Computed values

| Formula | Symmetry | System | Method | Remark | Result |
|---|---|---|---|---|---|
| Nb6Sn6Y(10-11) | P6/mmm | - | DFT (r2SCAN) | - | γ_surf 1.59 J m⁻² |
| Cu13Pd3 | P4/mmm | - | DFT (r2SCAN) | - | average volume per atom 12.2 Å^3/atom |
| WO3 | P4/nmm | (001) surface | DFT (r2SCAN) | may be polar | γ_surf 2.13 J m⁻² |
| Ti3V2O9 | C2/c | - | Boltzmann equation in r²SCAN+U | - | coherence fraction κC/κL at 300 K (r2SCAN+U, BTE) 14.56 %; average frequency-normalised phonon broadening at 300 K at the r2SCAN+U level 2.4 % |
| HgIn2O4 | Fd-3m | - | hybrid DFT (HSE06) | - | average volume per atom 14.2 Å^3/atom |
| Cd2MgO3 | Cmc21 | - | r²SCAN with the gap of HSE06, with independent particles | - | film k at 193 nm 0.44; refractive index n of the film at 193 nm 1.91 |
| CuGaSTe | Cc | temperature: 600, bands: hse06, carriers: electrons, doping: 19 | AMSET without the carriers' screening of phonons (r²SCAN's bands fitted to HSE06's, with spin-orbit coupling) | - | ratio of POP to total scattering rate for electrons in the pristine crystal at T = 600 K 89 %; 1/τ_POP (electrons, pure crystal, 600 K) 27.0 per ps; Seebeck coefficient calculated with AMSET at 600 K and an electron concentration of 10¹⁹ cm⁻³ -173 uV/K |
| gamma-Ca2SiO4 | Pnma | (011) surface | DFT (r2SCAN) | - | γ_surf 1.22 J m⁻² |
| HgPbSb4Ti10 | I422 | - | DFT (r2SCAN) | - | average volume per atom 18.8 Å^3/atom |
| realgar (As4S4) | P21/c | - | full matrix elements in PBEsol, on HSE06's bands | - | mobility of holes computed using the full matrix elements 22 cm²/Vs |
| CaMg2Sb2 | P-3m1 | - | PBEsol, with HSE06's band energies | - | weighted electron mobility μ(m*_DOS/me)^(3/2) 140 cm²/Vs; μ(m*_DOS/m0)^(3/2) for holes 39 cm²/Vs; in-plane hole mobility (ab plane of a tetragonal, trigonal or hexagonal crystal) 150 cm²/Vs; mobility of electrons along the unique axis c of a uniaxial crystal 60 cm²/Vs; ambipolar charge-carrier mobility (μ_amb) 168 cm²/Vs |
| NOP(100) | Cc | - | r²SCAN+rVV10 | - | γ_surf 1.45 J m⁻² |
| Ni2Se | P4/nmm | - | DFT (r2SCAN) | - | mass density 8.40 g/cm^3; energy relative to the most stable decomposition products 240 meV/atom; cohesion energy 3.93 eV/atom; D(EF) 0.85 per eV per atom |
| Ba3AlP3 | Cmce | - | DFT (r2SCAN) | - | B0 43 GPa |
| Al4As5In | Imm2 | - | r²SCAN+rVV10 | - | a-axis lattice thermal conductivity at 300 K (r2SCAN, phonon BTE) 33.15 W/(m·K); κph(300 K) parallel to b from the Peierls–Boltzmann equation at the r²SCAN level 18.81 W/(m·K); κL,c(300 K) from DFT (r2SCAN) + phonon BTE 24.50 W/(m·K); phonon MFP at 50% of cumulative κL at 300 K from the Boltzmann transport equation with r2SCAN 291.5 nm; Tr(κL)/3 of the isotopically pure material at 300 K (BTE, r2SCAN functional) 25.51 W/(m·K); Γ_4ph/Γ_total of heat-carrying phonons at 300 K (r2SCAN, BTE) 11.6 % |
| IrO12Y6 | R-3 | - | DFT (r2SCAN) | - | phonon MFP at 50% of cumulative κL at 300 K from the Boltzmann transport equation with r2SCAN 45.0 nm; Γ_4ph/Γ_total of heat-carrying phonons at 300 K (r2SCAN, BTE) 7.1 % |
| Sc5Re2C7 | Cmmm | - | DFT (r2SCAN) | - | average volume per atom 12.2 Å^3/atom |
| Co3Sn2Ti2 | R3m | j: 0.1, double counting: fixed, bands: r2scan, kelvin: 600, wavelength: 5000 | r²SCAN+DMFT at 600 K with J = 0.1 eV and a fixed double counting | - | band gap in the paramagnetic state (DMFT optics) 0.0 eV; DMFT reflectance at 5000 nm 61 %; DMFT absorption coefficient at 5000 nm 9.7 per μm; DMFT optical spectral weight below 0.5 eV relative to band theory 94 %; DMFT solar absorptance of a flat metal surface 45.7 %; DMFT luminous transmittance of a 10 nm thick metallic film 18 % |
| S2Sn | P42/nmc | - | PBEsol, with HSE06's band energies | - | acoustic-phonon contribution to the hole resistivity, to the nearest 5% 10 %; hole transport relaxation time τh 4 fs; μp ∥ c (uniaxial crystal) 2 cm²/Vs; hole mobility along the highest-mobility axis (full matrix elements) 6 cm²/Vs; thermopower magnitude at a hole density of 10¹⁸ cm⁻³ from the same model 690 uV/K; hole density-of-states effective mass (HSE06 bands) 7.39 m₀ |
| Ag5Mg6Rh | Immm | - | anisotropic Eliashberg theory in r²SCAN | - | r2SCAN superconducting critical temperature from the anisotropic Eliashberg equations with any spin–orbit coupling (SOC) correction applied 0.0 K |
| Ge3NbTa4 | I4/mcm | spin-orbit: if heavy | the bands' velocities (r²SCAN, with PBEsol's spin-orbit correction) | - | Drude plasma frequency from r2SCAN, SOC-corrected where applicable 3.58 eV |
| Cu4HfSe4 | P-43m | temperature: 300 | Boltzmann equation in r²SCAN | - | average κL at 300 K (BTE, r2SCAN) 2.40 W/(m·K); lowest directional κL at 300 K (r2SCAN, phonon BTE) 2.40 W/(m·K); lattice thermal conductivity anisotropy ratio κ_max/κ_min at 300 K (BTE, r2SCAN) 1.00; mean phonon Γ/ω at 300 K (r2SCAN BTE) 4.27 %; proportion of κL due to wave-like phonon tunnelling at 300 K (Boltzmann equation, r2SCAN) 4.67 % |
| Sb2Sc3Se | Immm | - | isotropic Eliashberg theory in r²SCAN | - | superconducting critical temperature Tc (isotropic Migdal–Eliashberg, r2SCAN) 0.0 K |
| ZrSnF6 | Cmme | - | r²SCAN+rVV10 | - | theoretical Eg 4.54 eV |